First-principles data

- Si [Fd-3m], ordered alloy with Ge on 1 of 16 Si sites, neutral Si15Ge cell of symmetry F-43m: r2SCAN meta-GGA (remark: good to about 1 Å³) ΔV per Ge atom vs. the undoped host 2.3 Å^3